Simulation summary

Q: What does ωB97M-V/SMD//B3LYP-D4 give for NH3-induced Si–O bond scission in Si(CH3)(OH)2–OSiH3 (low-k OSG cluster model) in water (3 additional explicit H₂O, etchant at 1 mol L⁻¹, associative reaction path) (remark: this method missed its lab check)?
A: The ΔG‡ at 25 °C (maximum rise in G from the reactants or any prior minimum) is 112.1 kJ mol⁻¹, the log10 of the reaction rate per bond in 1/s from the Eyring equation at 25 °C with 1 M etchant is -6.9 and the per-bond log_10(k_TST/L mol⁻¹ s⁻¹) at 25 °C in the dilute limit is -6.9.

Q: What does ωB97M-V/C-PCM//B3LYP-D4 give for aqueous-phase Si–C bond cleavage by H2O in a Si(OH)3-CH3 cluster model of low-k organosilicate glass (associative pathway in pure water, 3 extra explicit H2O) (remark: this method missed its lab check)?
A: The ΔG‡ at 25 °C (maximum rise in G from the reactants or any prior minimum) is 214.1 kJ mol⁻¹ and the log10 of the Eyring rate constant per bond (s⁻¹) in pure water at 25 °C is -24.7.

Q: What does ωB97M-V/C-PCM//B3LYP-D4 give for the aqueous cleavage of the Si-O bond of Si(OH)2-O in the ring Si(OH)2O(SiH2O) (a cluster model of strained SiO2) by H3PO4 (3 further explicit waters, etchant at 1 mol/L, associative path) (remark: this method missed its lab check)?
A: The ΔG‡ at 25 °C (maximum rise in G from the reactants or any prior minimum) is 29.6 kJ mol⁻¹ and the log10 of the reaction rate per bond in 1/s from the Eyring equation at 25 °C with 1 M etchant is 7.6.

Q: What does ωB97M-V/C-PCM//B3LYP-D4 give for Ge-O bond breaking by HF(aq) in a cluster model of germanium (GeH(GeH3)2-OH) (3 additional explicit H₂O, etchant at 1 mol L⁻¹, associative reaction path) (remark: this method missed its lab check)?
A: The ΔG‡ at 25 °C (maximum rise in G from the reactants or any prior minimum) is 71.0 kJ mol⁻¹ and the log10 of the reaction rate per bond in 1/s from the Eyring equation at 25 °C with 1 M etchant is 0.4.

Q: What does ωB97M-V/SMD//B3LYP-D4 give for Ga–O bond cleavage in Ga(OH)2(H2O)-OGa(OH)2(H2O) (a cluster model of Ga2O3) by F⁻ in aqueous solution (3 additional explicit waters, etchant concentration 1 mol/L, via initial coordination of the entering group to the metal) (remark: this method missed its lab check; the metal has fewer neighbors than in many solids, so may react far more easily than its film; the metal may hold too few waters; ωB97M-V's barriers on metals are below measured ones; forms with a further bridge, which can be much lower, were left out)?
A: The ΔG‡ at 25 °C (maximum rise in G from the reactants or any prior minimum) is 28.6 kJ mol⁻¹ and the log10 of the reaction rate per bond in 1/s from the Eyring equation at 25 °C with 1 M etchant is 7.8.

Q: What does ωB97M-V/SMD//B3LYP-D4 give for aqueous-phase Ge–H scission of GeF3-H by the HF2⁻ ion (3 additional explicit H₂O, etchant at 1 mol L⁻¹, associative reaction path) (remark: this method missed its lab check; ωB97M-V's barriers for Ge and SiGe are far above those from measured etch rates)?
A: The ΔG‡ at 25 °C (maximum rise in G from the reactants or any prior minimum) is 57.0 kJ mol⁻¹, the log10 of the reaction rate per bond in 1/s from the Eyring equation at 25 °C with 1 M etchant is 2.8 and the per-bond log_10(k_TST/L mol⁻¹ s⁻¹) at 25 °C in the dilute limit is 6.6.

Task: estimate the ωB97M-V/SMD//B3LYP-D4 result for the aqueous cleavage of the Ge-Ge bond of Ge(GeH3)2(OH)-GeH3 (a cluster model of germanium) by F⁻ (3 further explicit waters, etchant at 1 mol/L, direct path with no adduct) (remark: this method missed its lab check; ωB97M-V's barriers for Ge and SiGe are far above those from measured etch rates).
Answer: ΔG‡ at 25 °C (maximum rise in G from the reactants or any prior minimum) 129.8 kJ mol⁻¹, log10 of the reaction rate per bond in 1/s from the Eyring equation at 25 °C with 1 M etchant -9.9 and per-bond log_10(k_TST/L mol⁻¹ s⁻¹) at 25 °C in the dilute limit -9.9

Task: estimate the LC-ωPBE-D3(BJ)/SMD//B3LYP-D4 result for the aqueous cleavage of the In-O bond of In(OH)2(H2O)-OZn(OH)(H2O)2 (a cluster model of an oxide of In, Ga, Zn or Sn, such as IGZO or ITO) by oxalic acid (3 further explicit waters, etchant at 1 mol/L, a path on which the metal first binds the new group) (remark: this method missed its lab check; the metal has fewer neighbors than in many solids, so may react far more easily than its film; the metal may hold too few waters; ωB97M-V's barriers on metals are below measured ones; forms with a further bridge, which can be much lower, were left out).
Answer: ΔG‡ at 25 °C (maximum rise in G from the reactants or any prior minimum) 37.9 kJ mol⁻¹ and log10 of the reaction rate per bond in 1/s from the Eyring equation at 25 °C with 1 M etchant 6.1

Task: estimate the PBE0-D3(BJ)/SMD//B3LYP-D4 result for aqueous Si-O scission with OH⁻ as the etching species (Si(OH)2F-OSi(OH)3 cluster for SiO2) (4 additional explicit H₂O, etchant at 1 mol L⁻¹, associative reaction path) (remark: this method missed its lab check).
Answer: ΔG‡ at 25 °C (maximum rise in G from the reactants or any prior minimum) 42.0 kJ mol⁻¹ and log10 of the reaction rate per bond in 1/s from the Eyring equation at 25 °C with 1 M etchant 5.4

Q: What does r2SCAN-D4/SMD//B3LYP-D4 give for the aqueous hydrolysis of the Si-O bond of Si(NHSiH3)(OSiH3)(OH)-OSiH3 (SiON cluster model) assisted by H3PO4 (3 additional explicit H₂O, etchant at 1 mol L⁻¹, associative reaction path) (remark: this method missed its lab check)?
A: The ΔG‡ at 25 °C (maximum rise in G from the reactants or any prior minimum) is 77.1 kJ mol⁻¹ and the log10 of the reaction rate per bond in 1/s from the Eyring equation at 25 °C with 1 M etchant is -0.7.

Task: estimate the ωB97M-V/C-PCM//B3LYP-D4 result for water attack on the SiN_x model cluster Si(NHSiH3)2(NH2)-NHSiH3 in the aqueous phase with rupture of the Si–N bond (associative pathway in pure water, 3 extra explicit H2O) (remark: this method missed its lab check; ωB97M-V's Si-N barriers are far below those from measured etch rates).
Answer: ΔG‡ at 25 °C (maximum rise in G from the reactants or any prior minimum) 90.8 kJ mol⁻¹ and log10 of the Eyring rate constant per bond (s⁻¹) in pure water at 25 °C -3.1

Q: What does ωB97M-V/C-PCM//B3LYP-D4 give for the aqueous cleavage of the Al-O bond of Al(OH)2(H2O)-OSi(OH)3 (a cluster model of a silicate of Al) by acid hydrolysis with H3O⁺ (3 further explicit waters, etchant at 1 mol/L, hydrolysis) (remark: this method missed its lab check; the metal has fewer neighbors than in many solids, so may react far more easily than its film; the metal may hold too few waters; ωB97M-V's barriers on metals are below measured ones; forms with a further bridge, which can be much lower, were left out)?
A: The ΔG‡ at 25 °C (maximum rise in G from the reactants or any prior minimum) is 37.4 kJ mol⁻¹ and the log10 of the reaction rate per bond in 1/s from the Eyring equation at 25 °C with 1 M etchant is 6.2.

Q: What does LC-ωPBE-D3(BJ)/SMD//B3LYP-D4 give for the aqueous cleavage of the Si-O bond of Si(CH3)3-OSi(OH)3 (a cluster model of a silylated oxide or low-k film) by HF with H3O⁺ (3 further explicit waters, etchant at 1 mol/L, its parts already together, direct path with no adduct) (remark: this method missed its lab check)?
A: The ΔG‡ at 25 °C (maximum rise in G from the reactants or any prior minimum) is 97.5 kJ mol⁻¹ and the log10(k_Eyring/s⁻¹) per bond at 25 °C with 1 mol/L pre-associated etchant is -4.3.

Q: What does ωB97M-V/C-PCM//B3LYP-D4 give for the wet chemical oxidation of the Si-Si bond of Si(SiH3)2(OH)-SiH3 (Si cluster model) with aqueous H2O2 (stepwise oxidative pathway, 1 M etchant, 6 added explicit waters) (remark: this method missed its lab check)?
A: The ΔG‡ at 25 °C (maximum rise in G from the reactants or any prior minimum) is 94.7 kJ mol⁻¹ and the log10 of the reaction rate per bond in 1/s from the Eyring equation at 25 °C with 1 M etchant is -3.8.

Task: estimate the ωB97M-V/C-PCM//B3LYP-D4 result for the wet-etch step in which aqueous HF2⁻ breaks the Ge-Si bond of Ge(OSiH3)(SiH3)2-SiH3 (cluster model for SiGe with native oxide on top) (1 M etchant, 3 more waters treated explicitly, direct channel with no intermediate adduct, distinct from the lowest-lying path found) (remark: this method missed its lab check; ωB97M-V's barriers for Ge and SiGe are far above those from measured etch rates).
Answer: ΔG‡ at 25 °C (maximum rise in G from the reactants or any prior minimum) 160.1 kJ mol⁻¹

Task: estimate the ωB97M-V/SMD//B3LYP-D4 result for cleavage of the Si–C bond in SiF3-CH3, a molecular model of low-k organosilicate glass, by the OH⁻ ion in water (2 additional explicit H₂O, etchant at 1 mol L⁻¹, associative reaction path) (remark: this method missed its lab check).
Answer: ΔG‡ at 25 °C (maximum rise in G from the reactants or any prior minimum) 141.8 kJ mol⁻¹, log10 of the reaction rate per bond in 1/s from the Eyring equation at 25 °C with 1 M etchant -12.0 and per-bond log_10(k_TST/L mol⁻¹ s⁻¹) at 25 °C in the dilute limit -1.9